DFT results

| compound | symmetry | experiment | method | result |
|---|---|---|---|---|
| Cs2TlAlF6 | Fm-3m | - | DFT (r2SCAN) | total magnetic moment per atom 0.0 μB/atom |
| RbLaO2 | R-3m | - | hybrid DFT (HSE06) | computed band gap 4.9 eV |
| tetragonal Li4Cu2SbAs | #122 | - | r2SCAN, averaged at 300 K | average hole effective mass 0.26 mₑ |
| monoclinic Li8GeO6 | #5 | - | hybrid DFT (HSE06) | computed min. direct gap 5.63 eV; volumetric mass density 2.76 g/cc; signed distance to the hull of all other phases (positive above) 98 meV per atom |
| orthorhombic Cu2ZnSiSe4 | #31 | - | DD-r2SCANH with spin-orbit coupling | DD-r2SCANH minimum direct gap minus fundamental gap 0.00 eV |
| beta-SnF2 | - | SnF2 (C2/c): cohesive energy 3.81 eV per atom (heats of formation); SnF2 (monoclinic, C2/c): density 4.78 g/cm³ (292 K) | DFT (r2SCAN) | volumetric mass density 4.75 g/cc; atomization energy per atom 4.07 eV/atom |
| trigonal AcMgSnH | #156 | - | r2SCAN+rVV10 | computed band gap 0.8 eV |
| tetragonal Ca3N5 | #139 | - | DFT (r2SCAN) | formation enthalpy -0.6 eV/atom |